Computed values

r²SCAN predicts that BaGa (P63/mmc) (remark: doubtful) has a mean Fermi velocity of 3.600 10⁵ m/s.